InGaAl2O6 (Cm, No. 8) by DFT-PBE -> shortest center-to-vertex distance in the Ga coordination polyhedron 1.889 Å, maximum first-shell Ga–neighbour separation r$_{max}$ 1.945 Å
InGa$_{3}$As$_{2}$Sb$_{2}$ (Pm) by DFT-PBE -> shortest center-to-vertex distance in the Ga coordination polyhedron 2.532 Å, maximum first-shell Ga–neighbour separation r$_{max}$ 2.714 Å
CdAlGaS4 (I-4), -1% biaxial strain in the (110) plane by DFT-PBEsol (remark: doubtful) -> shortest center-to-vertex distance in the Ga coordination polyhedron 2.297 Å, maximum first-shell Ga–neighbour separation r$_{max}$ 2.303 Å
ordered In$_{0.5}$Ga$_{0.5}$S, two-dimensional structure by DFT-PBE (remark: doubtful) -> shortest center-to-vertex distance in the Ga coordination polyhedron 2.334 Å
monoclinic InGaO$_{3}$ by DFT-PBEsol -> shortest center-to-vertex distance in the Ga coordination polyhedron 1.829 Å, maximum first-shell Ga–neighbour separation r$_{max}$ 1.873 Å